GaAsSb (Sb content 62.5%)/InAsSb (Sb content 56.25%) interface grown on GaSb(001) by HSE06+SOC (remark: a layer has next to no gap) => electron barrier from GaAs₀.₃₇₅Sb₀.₆₂₅ into InAs₀.₄₃₇₅Sb₀.₅₆₂₅ -0.211 eV, hole barrier from GaAs₀.₃₇₅Sb₀.₆₂₅ into InAs₀.₄₃₇₅Sb₀.₅₆₂₅ -0.026 eV, calculated energy gap of GaAs₀.₃₇₅Sb₀.₆₂₅ 0.254 eV, calculated energy gap of InAs₀.₄₃₇₅Sb₀.₅₆₂₅ 0.017 eV